pristine p(2×2)-reconstructed Si(100) with buckled dimers, C atom (in CHO2; bonded to H and 2 O) of reacted HCOOH (split into CHO2 (on Si) and H (on Si)), adsorption density 0.85 nm⁻² / r²SCAN+rVV10 (remark: other products may be lower) / d_C-H: 1.10 Å / shortest C–O bond: 1.20 Å / largest bond length d(C–O): 1.33 Å / height relative to the topmost heavy atom of the surface before adsorption: 2.2 Å
am-InGaZnO4, O atom (bonded to 1 In and 3 Zn at 1.98 to 2.21 Å), quenched structure 5, no defects / r2SCAN (remark: such values missed their lab check; a learned potential made the glass) / ¹⁷O QCC (C_Q): 4.08 MHz / EFG asymmetry parameter η: 0.45
SiO2(101) (α-cristobalite, single SiOH: 4.9 nm⁻²), N atom (in C6H17HfN2; bonded to 2 C and Hf; one of 2 alike) of the adsorbed product of the step O-Hf(NEtMe)3* + H2 → O-HfH(NEtMe)2* + HNEtMe (earlier: Hf(NEtMe)4 binds at O-H and loses NEtMe as HNEtMe), adsorption density 0.61 nm⁻² / HSE06 ΔSCF on r²SCAN+rVV10 geometries (remark: not checked against measurements; the product may have lower forms) / N 1s core-electron binding energy (CEBE) relative to that of N with 2 C and one Hf as bonded neighbors in the free TEMAH molecule: 0.03 eV
amorphous Al2O3 with 7.2 OH/nm², reaction O-H* + HfCl4 → O-HfCl3* + HCl at a full inhibitor layer of ethanol (bound by EtOH + OH* → C2H5O* + H2O; 5.4 per nm²), less one molecule per cell,, 1.11 nm² supercell, gas pressure 10 Pa / transition-state theory on rev-vdW-DF2//r²SCAN+rVV10 (remark: not checked against measurements; one patch of a glass that a learned potential made; the slab has a lower form; with estimated vibrations) / base-10 logarithm of the per-site net rate in s⁻¹ at 150 °C, assuming no competing reactions: 1.5 / base-10 logarithm of the per-site net rate in s⁻¹ at 250 °C, assuming no competing reactions: 2.2 / base-10 logarithm of the per-site net rate in s⁻¹ at 350 °C, assuming no competing reactions: 1.8